Calculated properties

r²SCAN+rVV10 predicts that the band of the bend of OH bonded to Si (the 2nd highest in wavenumber of 3 such; one mode per cell) at the reacting site after the step O-H* + Mo(NtBu)2(NMe2)2 → O-Mo(NtBu)2(NMe2)* + HNMe2 on OH-terminated α-cristobalite SiO2(101) with 4.9 single Si-OH groups per nm² (1.6 nm² surface cell) (remark: not checked against measurements; the product may have lower forms) has an infrared intensity (per cell, field normal to the surface) of 2.6 km/mol.
rev-vdW-DF2 predicts that the band of the Si-Si stretch of SiH2 bonded to Cl and Si (mixed with the motion of the slab's own bonds; one mode per cell) at the reacting site after the step SiH3Cl(g) → SiH2Cl* + H* (at the two atoms of one dimer (bare Si and bare Si)) on bare Si(001)-2×1 (2.4 nm² surface cell) (remark: not checked against measurements; the product may have lower forms) has an infrared intensity (per cell, field normal to the surface) of 0.4 km/mol.
rev-vdW-DF2 predicts that the band of the umbrella of CH3 bonded to N (6 modes per cell) at the reacting site after the step O-H* + Hf(NMe2)4 → O-Hf(NMe2)3* + HNMe2 on Ge(100)-(2×1), with one OH and one H on each dimer, and every OH on the same side of the row (1.3 nm² cell) (remark: not checked against measurements; the product may have lower forms) has an infrared intensity (per cell, field normal to the surface) of 2.1 km/mol.
r²SCAN+rVV10 gives the band of the torsion of OH bonded to Hf (mixed with the Hf-O stretch of OH bonded to Hf; one mode per cell) at the reacting site before the step O-H* + SiMe3Cl → O-SiMe3* + HCl on hydroxylated m-HfO2(-111) with 2.3 terminal and 2.3 bridging OH groups per nm² (1.3 nm² surface cell) (remark: not checked against measurements) an infrared intensity (per cell, field normal to the surface) of 61 km/mol.
rev-vdW-DF2 predicts that the band of the bend of OH bonded to Hf and Zr (the 2nd highest in wavenumber of 3 such; one mode per cell) at the reacting site after the step O-H* + HfCl4 → O-HfCl3* + HCl on hydroxylated m-ZrO2(-111) with 4.5 bridging OH/nm² (1.3 nm² surface cell) (remark: not checked against measurements; the product may have lower forms; less sure, as it couples to atoms that were held) has an infrared intensity (per cell, field normal to the surface) of 0.0 km/mol.
DFT-PBEsol gives the band of the scissor of SiH2 bonded to Si (mixed with the scissor of SiH2 bonded to two Si; one mode per cell) at the reacting site after the step Si2H6(g) → Si2H5* + H* (at the two atoms of one dimer (bare Si and bare Si)) on clean Si0.75Ge0.25(001)-2×1 (2.4 nm² surface cell) (remark: not checked against measurements; the product may have lower forms; rough, from few k-points) an infrared intensity (per cell, summed over both in-plane directions) of 170 km/mol.
DFT-PBEsol predicts that the band of the Ru-S stretch of S bonded to C and three Ru (the lower in wavenumber of 2 such; one mode per cell) at the reacting site after the step EtSH → SEt* + H* (EtSH dissociates at a bond to H) on bare Ru(0001) (1.0 nm² cell) (remark: not checked against measurements; the product may have lower forms) has an infrared intensity (per cell, field normal to the surface) of 0.0 km/mol.
DFT-PBEsol gives the band of the La-F stretch of F bonded to three La (one mode per cell) on fluorinated hexagonal La2O3(0001), with 15.0 F per nm² (1.2 nm² surface cell) (remark: not checked against measurements; one of several forms of this termination; less sure, as it couples to atoms that were held) an infrared intensity (per cell, field normal to the surface) of 17 km/mol.
DFT-PBEsol predicts that the band of the bend of SiH bonded to three C (2 modes per cell) at the reacting site before the step SiH2(g) + H* → SiH3* (at a surface Si atom at a step's edge; with very narrow terraces) on (000-1)-oriented 4H-SiC with bilayer surface steps and an adlayer of H (2.6 nm² surface cell) (remark: not checked against measurements; less sure, as it couples to atoms that were held) has an infrared intensity (per cell, field normal to the surface) of 16 km/mol.
r²SCAN+rVV10 gives the band of the O-H stretch of OH bonded to two Al (the lower in wavenumber of 2 such; 2 modes per cell) at the reacting site before the step O-H* + Hf(OMe)4 → O-Hf(OMe)3* + MeOH on hydroxyl-terminated α-Al2O3(0001) (15.3 μ-OH/nm²) (1.4 nm² surface cell) (remark: not checked against measurements) an infrared intensity (per cell, field normal to the surface) of 16 km/mol.
DFT-PBEsol gives the band of the N-H stretch of weakly hydrogen-bonded NH bonded to two Si (one mode per cell) at the reacting site before the step N-H* + SiMe2(NMe2)2 → N-SiMe(NMe2)2* + CH4 on β-Si3N4(0001) with 6.0 NH2 and 6.0 NH per nm² (1.5 nm² cell) (remark: not checked against measurements) an infrared intensity (per cell, field normal to the surface) of 18 km/mol.
DFT-PBEsol gives the band of the wag of NH2 bonded to Al (3 modes per cell) at the reacting site after the step N-H* + MoO2Cl2 → N-MoO2Cl* + HCl on AlN(10-10), with one NH2 on each top Al and one H on each top N (0.9 nm² cell) (remark: not checked against measurements; the product may have lower forms; less sure, as it couples to atoms that were held; rough, from few k-points) an infrared intensity (per cell, summed over both in-plane directions) of 540 km/mol.
DFT-PBEsol gives the band of the rock of NH2 bonded to Ga (mixed with the wag of NH2 bonded to Ga; 6 modes per cell) on NH2/H-terminated GaN(10-10) (one NH2 on each surface Ga, one H on each surface N) (1.0 nm² surface cell) (remark: not checked against measurements; rough, from few k-points) an infrared intensity (per cell, summed over both in-plane directions) of 460 km/mol.